Calculated properties

zeta-phase C<sub>3</sub>Ta<sub>4</sub> was studied in r2SCAN, where its G-modulus equals 189 GPa and its Young's modulus E equals 469 GPa.

hexagonal Be<sub>19</sub>N<sub>10</sub>O<sub>2</sub>Si [No. 194] was studied in r2SCAN, where its G-modulus equals 166 GPa and its Young's modulus E equals 390 GPa.